Calculated properties

formula & space group & system & functional & result \\
\hline
AlNb$_2$GaSb$_2$ & #115 & - & mBEEF & density of states within about 0.2 eV of the Fermi level 0.485 states/eV per atom \\
FeGa$_2$Si & #194 & (0001) biaxial strain, ε = -3.6% & DFT-r2SCAN & density of states within about 0.2 eV of the Fermi level 0.399 states/eV per atom; energy relative to the unstrained cell 46.41 meV/atom; mean in-plane stress, positive in tension -16.55 GPa \\
PdCuPO & P4/nmm & - & DFT-HSE06 & density of states within about 0.2 eV of the Fermi level 0.405 states/eV per atom \\
NbRu & #63 & - & DFT (LDA) & density of states within about 0.2 eV of the Fermi level 0.767 states/eV per atom; mean Fermi velocity 4.027 10⁵ m/s \\
ScSnTe & #129 & under 1 GPa pressure & PBEsol+SOC & density of states within about 0.2 eV of the Fermi level 0.507 states/eV per atom \\
Sn$_3$Ge$_3$Si$_2$ & #160 & - & DFT (LDA) & density of states within about 0.2 eV of the Fermi level 0.160 states/eV per atom \\
BaSnN & #131 & - & MS-B86bl & density of states within about 0.2 eV of the Fermi level 0.544 states/eV per atom \\
ZrTa$_3$C$_4$ & #139 & - & DFT-HSE06 & density of states within about 0.2 eV of the Fermi level 0.255 states/eV per atom \\
ZrTa$_3$Al$_2$C$_2$ & #156 & - & r2SCAN+rVV10 & density of states within about 0.2 eV of the Fermi level 0.320 states/eV per atom \\
GeIrF$_6$ & #148 & - & DFT-r2SCAN & density of states within about 0.2 eV of the Fermi level 0.311 states/eV per atom \\
Ba2NiHg & R3m & on the lattice of Ba2NiZn & DFT (LDA) & density of states within about 0.2 eV of the Fermi level 0.809 states/eV per atom; mean Fermi velocity 3.026 10⁵ m/s \\
Ba$_2$Mg$_3$In & #166 & at the lattice parameters of Ba$_2$Mg$_3$Al & DFT-PBEsol & density of states within about 0.2 eV of the Fermi level 0.817 states/eV per atom \\